DFT results

At the r2SCAN+rVV10 level, orthorhombic SrCaGe(101) with a tetragonal CsAgO(100) overlayer, fit 2 shows an ideal work of separation (W_sep) of 0.670 J m-2, a shortest interatomic distance across the interface of 2.23 Å and an interface dipole potential step ΔV of -1.61 eV.